EAM (force field) run on TiCoNi2 (P4/mmm), -2% biaxial strain in the (001) plane finished: volume = 12.2 Å³/atom
HSE06 run on Mg6AgGa2 (P-62m) finished: volume = 20.0 Å³/atom
r2SCAN+D3(BJ) run on CS2 (Pbcn) finished: volume = 26.4 Å³/atom
MACE-MPA-0 (machine-learned potential) run on Al3S4 (C2/m) finished: volume = 17.2 Å³/atom